DFT results

According to PBEsol, LaRu<sub>2</sub>GeSi in I4mm has an in-plane ρλ product of 24.00 10⁻¹⁶ Ω m², an out-of-plane (c-axis) ρλ product of 9.283 10⁻¹⁶ Ω m², a ν<sub>H</sub> of 0.274, a polycrystalline longitudinal elastic wave velocity v<sub>l</sub> of 5.281 km s⁻¹, a polycrystalline shear wave velocity of 2.945 km s⁻¹ and a Debye temperature from elastic constants of 373.8 K.
According to PBEsol, face-centered cubic platinum (+0.75% biaxial strain in the (111) plane) has an in-plane ρλ product of 3.616 10⁻¹⁶ Ω m², an out-of-plane (c-axis) ρλ product of 3.277 10⁻¹⁶ Ω m², a strain energy of 1.681 meV atom⁻¹ and a mean in-plane normal stress in the tension-positive convention of 2.457 GPa.
At the r2SCAN level, TiCu<sub>2</sub>Ir in P4mm (on the lattice of TiCu2Al) shows an in-plane ρλ product of 11.13 10⁻¹⁶ Ω m² and an out-of-plane (c-axis) ρλ product of 10.20 10⁻¹⁶ Ω m².
According to r2SCAN, InGa<sub>2</sub>Zn in R-3m has an in-plane ρλ product of 6.830 10⁻¹⁶ Ω m² and an out-of-plane (c-axis) ρλ product of 9.322 10⁻¹⁶ Ω m².